Computed values

Al4N3P (Cm) was studied in MACE-MPA-0 (machine-learned potential), where its Debye temperature derived from elastic moduli equals 698.5 K.